We ran PBEsol+DMFT on B19 IrMo (-2% uniaxial strain parallel to [001]) and found that its largest long-lived d-shell local moment in the paramagnetic state is 0.114 Bohr magnetons, its maximum short-time (τ = 0) d-shell moment is 1.760 Bohr magnetons and its quasi-particle mass in units of the bare band mass is 1.074.
When Mo2PtAg in Pmm2 is calculated with PBEsol+DMFT, the largest long-lived d-shell local moment in the paramagnetic state is 0.133 Bohr magnetons, the maximum short-time (τ = 0) d-shell moment is 1.780 Bohr magnetons and the quasi-particle mass in units of the bare band mass is 1.113.
When InTi3 in I4/mmm (-1% uniaxial strain parallel to [001]) is calculated with PBEsol+DMFT, the largest long-lived d-shell local moment in the paramagnetic state is 0.234 Bohr magnetons, the maximum short-time (τ = 0) d-shell moment is 1.684 Bohr magnetons and the quasi-particle mass in units of the bare band mass is 1.267.
When TiBaO3 in R-3 is calculated with PBEsol+DMFT, the largest long-lived d-shell local moment in the paramagnetic state is 0.000 Bohr magnetons and the maximum short-time (τ = 0) d-shell moment is 1.176 Bohr magnetons.
When LaMn2Al2C in P4/mmm is calculated with PBEsol+DMFT (remark: doubtful: the result may owe much to the strain of another method's geometry), the largest long-lived d-shell local moment in the paramagnetic state is 1.035 Bohr magnetons, the maximum short-time (τ = 0) d-shell moment is 2.170 Bohr magnetons and the quasi-particle mass in units of the bare band mass is 2.387.
We ran PBEsol+DMFT on NbPt3 in P4/mmm (on the lattice of MoPt3) and found that its largest long-lived d-shell local moment in the paramagnetic state is 0.096 Bohr magnetons, its maximum short-time (τ = 0) d-shell moment is 1.707 Bohr magnetons and its quasi-particle mass in units of the bare band mass is 1.033.
We ran PBEsol+DMFT on Ti2W3 in R-3m and found that its largest long-lived d-shell local moment in the paramagnetic state is 0.188 Bohr magnetons, its maximum short-time (τ = 0) d-shell moment is 1.610 Bohr magnetons and its quasi-particle mass in units of the bare band mass is 1.111.
We ran PBEsol+DMFT on Co4IrSc in F-43m and found that its largest long-lived d-shell local moment in the paramagnetic state is 0.767 Bohr magnetons, its maximum short-time (τ = 0) d-shell moment is 1.597 Bohr magnetons and its quasi-particle mass in units of the bare band mass is 2.014.
When IrTi in Cmmm (-1.5% (001) biaxial strain) is calculated with PBEsol+DMFT, the largest long-lived d-shell local moment in the paramagnetic state is 0.104 Bohr magnetons, the maximum short-time (τ = 0) d-shell moment is 1.569 Bohr magnetons and the quasi-particle mass in units of the bare band mass is 1.114.
When LuNbS4 in C2/c is calculated with PBEsol+DMFT, the largest long-lived d-shell local moment in the paramagnetic state is 0.053 Bohr magnetons and the maximum short-time (τ = 0) d-shell moment is 1.624 Bohr magnetons.
We ran PBEsol+DMFT on rock-salt TiC in Fm-3m and found that its largest long-lived d-shell local moment in the paramagnetic state is 0.000 Bohr magnetons, its maximum short-time (τ = 0) d-shell moment is 1.484 Bohr magnetons and its quasi-particle mass in units of the bare band mass is 1.038.
We ran PBEsol+DMFT on Ir2CoTa in I-4m2 and found that its largest long-lived d-shell local moment in the paramagnetic state is 0.245 Bohr magnetons, its maximum short-time (τ = 0) d-shell moment is 1.503 Bohr magnetons and its quasi-particle mass in units of the bare band mass is 1.204.